First-principles data

According to B3LYP-D4/C-PCM, the transition state in the aqueous cleavage of the Sn-O bond of Sn(CH3)(OH)2-OSn(OH)2CH3 (a cluster model of a tin-oxo resist) by water (helped by NH3) (3 further explicit waters, etchant at 1 mol/L, hydrolysis; at this point: Sn-O breaks) has a Sn-O distance (bond to the leaving group) of 2.698 Å and a magnitude of the imaginary frequency of 74 cm-1.